Calculated properties

Q: What does SevenNet-0 (machine-learned potential) give for CaLu2O4 (space group Fd-3m)?
A: The aggregate compressional wave velocity VP is 5.023 km/s, the aggregate shear-wave velocity VS is 2.552 km/s and the ΘD (elastic) is 344.8 K.

Q: What does PBEsol give for SrGaSiH (space group P3m1) (remark: without LO-TO splitting)?
A: The top zone-centre optical mode is 1108 cm⁻¹.

Q: What does HSE06 give for Zr2CrMnCo2 (space group Cmcm) (remark: doubtful: the cell isn't fully relaxed)?
A: The ΔHf is 0.0 eV atom⁻¹.

Q: What does BEEF-vdW give for Cu2ZnCdGa2S6 (space group P1)?
A: The electron band mass is 0.14 mₑ.

Q: What does PBEsol give for InGa6P3As4 (space group R3m) (ε_biax = +3% in the (0001) plane, all other strains zero)?
A: The E(ε) − E(0) is 20.20 meV per atom and the average in-plane normal stress (+ tensile, − compressive) is 4.652 GPa.

Task: estimate the HSE06 result for Pb3ZnSe3Te (space group Pm).
Answer: calculated smallest valence-to-conduction band gap at the same k-point 1.801 eV

Q: What does r2SCAN give for Ag3Sn2Sb (space group P4/mmm)?
A: The calculated Eg is 0.0 eV.

Task: estimate the r2SCAN result for SrCuMnGe2 (space group I-4m2).
Answer: net magnetic moment μ 0.8 μB per atom

Task: estimate the r2SCAN result for ZrNb4 (space group C2/m).
Answer: bulk modulus B 149 GPa

Q: What does HSE06 give for BaAu2 (space group P6/mmm)?
A: The bulk modulus B is 45 GPa.

Q: What does PBEsol give for TaCo (space group Pnma)?
A: The bulk modulus B is 246 GPa.

Q: What does PBEsol give for Ga2Al2NAs3 (space group P-4m2) (+2.25% biaxial strain in the (001) plane)?
A: The strong optical absorption onset E_onset at 10 μm⁻¹ is 1.426 eV, the power reflection coefficient at 589 nm is 31.84 %, the n at 589 nm is 3.410, the 589 nm extinction coefficient is 0.750, the n at 193 nm is 1.274 and the 193 nm extinction coefficient is 2.590.

Task: estimate the PBEsol result for UCu2P2O10 (space group C2/m) (+1% biaxial strain in the (010) plane).
Answer: volume 13 Å3/atom

Q: What does PBEsol give for Cs4AuH3 (space group Fmmm) (ordered variant in Fmmm)?
A: The volume is 35 Å3/atom.

Q: What does r2SCAN give for Ni8N (space group Fm-3m) (spin-unpolarized) (remark: doubtful: it includes the strain energy of another functional's geometry)?
A: The E − E(FM start) is 28.60 meV per Ni atom.

Task: estimate the LDA result for Ti3VS6Se2 (space group P3m1) (lattice parameters set to W3VS6Se2 values).
Answer: net magnetic moment μ 0.1 μB per atom